Calculated properties

- Na3Nb3O6(BO3)2 (space group Cc): DFT (r2SCAN) magnetic moment per atom 0.00 Bohr magnetons per atom